DFT results

Q: What does PBEsol give for Mn5Tl2Al in I4/mmm (remark: not the ground state)?
A: The crystal density is 10.25 g/cm3, the nearest-neighbor distance averaged over all atoms is 2.595 Å, the unit-cell parameter a is 4.010 Å, the unit-cell parameter c is 14.32 Å and the mean distance d_avg of the 8 nearest atoms from the Tl site is 2.845 Å.

Q: What does r2SCAN give for Ca3Fe2O5I2 in I4/mmm?
A: The crystal density is 4.419 g/cm3, the nearest-neighbor distance averaged over all atoms is 2.302 Å, the unit-cell parameter a is 3.908 Å, the unit-cell parameter c is 27.84 Å and the mean distance d_avg of the 14 nearest atoms from the I site is 3.648 Å.

Q: What does HSE06 give for Cu2ZnGeS4 in Ama2?
A: The crystal density is 4.330 g/cm3, the nearest-neighbor distance averaged over all atoms is 2.260 Å, the unit-cell parameter a is 7.574 Å, the b-axis length is 7.559 Å and the unit-cell parameter c is 10.54 Å.
In experiments on Cu2ZnGeS4 (wurtz-stannite, Pmn21), the density is 4.346 g/cm³ (300 K, X-ray).

Task: estimate the r2SCAN result for VAu3 in Pm-3m.
Answer: crystal density 15.59 g/cm3, nearest-neighbor distance averaged over all atoms 2.891 Å, unit-cell parameter a 4.089 Å and mean distance d_avg of the 12 nearest atoms from the Au site 2.891 Å

Q: What does PBEsol give for Ta7Co6 in R-3m?
A: The crystal density is 14.95 g/cm3, the nearest-neighbor distance averaged over all atoms is 2.526 Å, the unit-cell parameter a is 4.903 Å, the unit-cell parameter c is 25.93 Å and the mean distance d_avg of the 12 nearest atoms from the Co site is 2.640 Å.

Q: What does r2SCAN give for Ag4CuAl5 in P4/mmm?
A: The crystal density is 6.638 g/cm3, the nearest-neighbor distance averaged over all atoms is 2.765 Å, the unit-cell parameter a is 2.865 Å, the unit-cell parameter c is 19.20 Å and the mean distance d_avg of the 8 nearest atoms from the Ag site is 2.845 Å.

Q: What does PBEsol give for AlCo in Pnma?
A: The crystal density is 6.106 g/cm3, the nearest-neighbor distance averaged over all atoms is 2.429 Å, the unit-cell parameter a is 4.710 Å, the b-axis length is 4.038 Å, the unit-cell parameter c is 4.914 Å and the mean distance d_avg of the 11 nearest atoms from the Al site is 2.544 Å.
In the lab, AlCo (cubic, Pm-3m) shows a density of 6.04 g/cm³ (theoretical density).

Task: estimate the r2SCAN result for Ba5Hf4O13 in I4/mmm.
Answer: crystal density 8.024 g/cm3, nearest-neighbor distance averaged over all atoms 2.248 Å, unit-cell parameter a 4.162 Å, unit-cell parameter c 38.43 Å and mean first-shell distance at the O site 2.082 Å

Q: What does PBEsol give for V3Hf4Ga in Pmmm?
A: The crystal density is 11.10 g/cm3, the nearest-neighbor distance averaged over all atoms is 2.809 Å, the unit-cell parameter a is 3.363 Å, the b-axis length is 4.580 Å, the unit-cell parameter c is 9.095 Å and the mean first-shell distance at the Hf site is 2.989 Å.

Q: What does r2SCAN+rVV10 give for MoMnTe4 in P-3m1?
A: The crystal density is 6.915 g/cm3, the nearest-neighbor distance averaged over all atoms is 2.720 Å, the unit-cell parameter a is 3.656 Å, the unit-cell parameter c is 13.72 Å and the mean distance d_avg of the 6 nearest atoms from the Mo site is 2.755 Å.

Q: What does r2SCAN give for NbWCo4 in F-43m?
A: The crystal density is 11.22 g/cm3, the nearest-neighbor distance averaged over all atoms is 2.512 Å, the unit-cell parameter a is 6.720 Å and the mean distance d_avg of the 16 nearest atoms from the W site is 2.817 Å.

Task: estimate the r2SCAN result for mercury(II) selenide (HgSe) in R3m.
Answer: crystal density 7.811 g/cm3, nearest-neighbor distance averaged over all atoms 2.682 Å, unit-cell parameter a 4.380 Å, unit-cell parameter c 42.92 Å and mean distance d_avg of the 4 nearest atoms from the Hg site 2.682 Å
In experiments on HgSe (F-43m), the density is 8.25 g/cm³ (300 K).